Calculated properties

TaPd6Au (space group P4/mmm) was studied in r²SCAN, where its mean atomic volume equals 15.4 Å^3/atom.